Calculated properties

[HSE06 on r2SCAN geometries] amorphous InGaZnO4 (cooled at 3 K/ps), O atom (bonded to 1 In and 2 Ga at 1.83 to 2.14 Å), defect-free, quenched sample 7 (remark: such values missed their lab check; a learned potential made the glass): quadrupole coupling C_Q of ¹⁷O = 5.80 MHz